First-principles data

Task: estimate the SevenNet-0 (machine-learned potential) result for Zn4P2BrCl [I-4].
Answer: ΔEf -0.50 eV/atom